Calculated properties

* TeSe2 (P21), at 300 K: r2SCAN+rVV10 cubic anharmonicity of the forces at classical thermal amplitudes as a percentage of the harmonic term 21, percentage contribution of four-phonon processes to the scattering of heat-carrying phonons 10, percent of lattice heat conduction due to interband phonon tunneling 5
* CuRhF6 (R-3), at 300 K: r²SCAN cubic anharmonicity of the forces at classical thermal amplitudes as a percentage of the harmonic term 18, percentage contribution of four-phonon processes to the scattering of heat-carrying phonons 6, percent of lattice heat conduction due to interband phonon tunneling 3
* wurtzite InN, at 600 K: r²SCAN cubic anharmonicity of the forces at classical thermal amplitudes as a percentage of the harmonic term 24, percentage contribution of four-phonon processes to the scattering of heat-carrying phonons 20, percent of lattice heat conduction due to interband phonon tunneling 0.00
* CuCrF6 (R-3), at 600 K: r2SCAN+U cubic anharmonicity of the forces at classical thermal amplitudes as a percentage of the harmonic term 27, percentage contribution of four-phonon processes to the scattering of heat-carrying phonons 13, percent of lattice heat conduction due to interband phonon tunneling 10
* Ca3Rh2Ge3O12 (Ia-3d), at 300 K: r²SCAN cubic anharmonicity of the forces at classical thermal amplitudes as a percentage of the harmonic term 15, percentage contribution of four-phonon processes to the scattering of heat-carrying phonons 3, percent of lattice heat conduction due to interband phonon tunneling 12